Computed values

Q: What does LDA give for Pt_Al in Al1 Co2 Si2 (space group No. 164) (1 in every 6 substituted) (remark: doubtful: it includes the strain energy of another functional's geometry)?
A: The substitution energy is 1.77 eV.

Q: What does r2SCAN-L give for P_Sb in Bi2 S1 Sb2 Te5 (space group No. 2) (1 in every 6 substituted) (remark: doubtful: it includes the strain energy of another functional's geometry)?
A: The substitution energy is 0.85 eV.

Task: estimate the SOGGA result for Cl_Se in Be1 Se2 Zn1 (space group No. 115) (1 in every 16 substituted) (remark: doubtful: it includes the strain energy of another functional's geometry).
Answer: substitution energy 1.77 eV

Task: estimate the r2SCAN result for Si_Ge (site 2 of 2) in Ge3 Hf1 O8 (space group No. 10) (1 in every 12 substituted) (remark: doubtful: two programs disagree under PBEsol).
Answer: substitution energy -2.69 eV

Task: estimate the r2SCAN result for Li_Na in Cl6 Fr2 Na1 Tl1 (space group No. 225) (1 in every 4 substituted).
Answer: substitution energy 0.26 eV

Q: What does PET-OMat-S (machine-learned potential) give for La_Gd in C15 GdNi2 (1 in every 8 substituted)?
A: The substitution energy is 0.28 eV.

Q: What does HSE06 give for Ga_Ge in kesterite-type Cu2ZnGeS4 (1 in every 4 substituted) (remark: doubtful: it includes the strain energy of another functional's geometry)?
A: The substitution energy is -0.13 eV.

Task: estimate the r2SCAN result for As_Se in Sb2 Se2 Te1 (space group No. 166) (1 in every 14 substituted) (remark: doubtful: it includes the strain energy of another functional's geometry).
Answer: substitution energy 0.90 eV

Task: estimate the SevenNet-l3i5 (machine-learned potential) result for Sn_Bi in Bi1 O4 Pd2 (space group No. 2) (1 in every 4 substituted).
Answer: substitution energy 0.03 eV

Task: estimate the r2SCAN+rVV10 result for Se_Zn in spinel ZnGa2O4 (space group No. 227) (1 in every 4 substituted).
Answer: substitution energy 5.57 eV

Q: What does PBEsol give for W_Cd in Cd1 Cu2 S4 Si1 (space group No. 31) (1 in every 4 substituted)?
A: The substitution energy is 3.86 eV.

Task: estimate the PBEsol result for Bi_Te in As1 Te1 U1 (space group No. 129) (1 in every 8 substituted).
Answer: substitution energy 1.36 eV

Q: What does SOGGA11 give for P_C (next to 6 V) in C1 Nb1 V1 (space group No. 156) (1 in every 12 substituted) (remark: doubtful: it includes the strain energy of another functional's geometry)?
A: The substitution energy is 1.05 eV.

Q: What does r2SCAN give for Mo_Ti in Ga2 Ti1 Zr2 (space group No. 12) (1 in every 7 substituted)?
A: The substitution energy is 0.54 eV.

Q: What does r2SCAN give for Cd_Sb (next to 2 Se and 4 Te) in Ge2 Sb2 Se1 Te4 (space group No. 8) (1 in every 8 substituted)?
A: The substitution energy is -0.64 eV.

Q: What does PBEsol give for K substituting for Ti in C15 TiCo2 (space group Fd-3m) (1 in 8)?
A: The substitution energy is 5.28 eV.